## Mg3ScZr2 (No. 12), neutral Mg vacancy (next to 8 Mg, 2 Sc and 2 Zr), 36-atom supercell, elemental reference states
WC results
remark: doubtful: it includes the strain energy of another functional's geometry
formation energy: 1.56 eV